Simulation summary

MS-PBEl run on monoclinic SrY2Ni4Ga2 [C2/m, monoclinic], neutral V_Ni center (8-fold site), 27-atom simulation cell finished: N(E) within ~0.4 eV of E_F = 0.672 states/eV per atom
PBEsol run on ScZrSi [P-62m], neutral Zr-on-Si antisite (next to 6 Sc and 3 Zr), 27-atom cell finished: N(E) within ~0.4 eV of E_F = 0.946 states/eV per atom
OFR2 run on cubic CaCu4In [F-43m, cubic] finished: N(E) within ~0.4 eV of E_F = 0.432 states/eV per atom
TM run on tetragonal Hf4Ta3MoNb4 [I4mm, tetragonal] finished: N(E) within ~0.4 eV of E_F = 1.377 states/eV per atom
r2SCAN run on monoclinic Au8CuGe2 [C2/m, monoclinic], neutral Cu_Ge center, 33-atom simulation cell finished: N(E) within ~0.4 eV of E_F = 0.280 states/eV per atom
r2SCAN run on tetragonal Nb5Se4 [I4/m, tetragonal], Pb_Nb center (7-fold site), on 1 of 15 sublattice sites finished: N(E) within ~0.4 eV of E_F = 0.501 states/eV per atom
BEEF-vdW run on triclinic Sc8RuCu2 [P-1, triclinic], neutral V_Sc center (next to 1 Cu and 1 Ru), 33-atom simulation cell (remark: doubtful: a label or description may not fit the structure that was computed) finished: N(E) within ~0.4 eV of E_F = 0.980 states/eV per atom
HSE06 run on tetragonal Sc2AgGa [P4/mmm, tetragonal], Ge_Ga center, on 1 of 8 sublattice sites finished: N(E) within ~0.4 eV of E_F = 0.479 states/eV per atom
SG4 run on trigonal MgLaAg [P31m, trigonal], Cd_Ag center (next to 3 La and 6 Mg), on 1 of 9 sublattice sites finished: N(E) within ~0.4 eV of E_F = 0.945 states/eV per atom
r2SCAN run on triclinic NbW3Al2N6 [P1, triclinic], neutral V_N center (site 4 of 4), 36-atom simulation cell finished: N(E) within ~0.4 eV of E_F = 0.277 states/eV per atom
r2SCAN run on NiAs-type AlAs [P63/mmc], Bi substituting for Al, 4.17% Bi finished: N(E) within ~0.4 eV of E_F = 0.177 states/eV per atom
PBEsol+SOC run on cubic PuPt2 [Fd-3m, cubic] finished: N(E) within ~0.4 eV of E_F = 1.917 states/eV per atom, largest single-site spin moment (m_max) = 4.702 Bohr magnetons, magnitude of the largest atomic orbital magnetic moment = 2.622 Bohr magnetons
OFR2 run on 1T-VS2, In_V center, on 1 of 9 sublattice sites finished: N(E) within ~0.4 eV of E_F = 0.516 states/eV per atom, spin polarization around the Fermi energy = 59.89 %, total magnetic moment per cell = 7.02 Bohr magnetons, largest single-site spin moment (m_max) = 1.241 Bohr magnetons
SCAN run on tetragonal TaNbW4Mo2 [P-4m2, tetragonal] finished: N(E) within ~0.4 eV of E_F = 0.409 states/eV per atom
r2SCAN+SOC run on Y6Ge2SbSe3 [P-1], S substituting for Se (site 2 of 2), 1 in 12 finished: N(E) within ~0.4 eV of E_F = 0.212 states/eV per atom
HSE06 run on tetragonal La2PtAu3Al4 [P-4m2, tetragonal], neutral V_La center, 30-atom simulation cell finished: N(E) within ~0.4 eV of E_F = 0.440 states/eV per atom